Task: estimate the CHGNet 0.3.0 (machine-learned potential) result for hexagonal trilithium phosphide (ε_biax = +1% in the (0001) plane).
Answer: softest optical mode frequency at q = 0 (negative if unstable) 102.4 cm^-1

Q: What does PBE give for SnSiGe (Cm) (ε_biax = +1.6% in the (100) plane)?
A: The softest optical mode frequency at q = 0 (negative if unstable) is 61.22 cm^-1.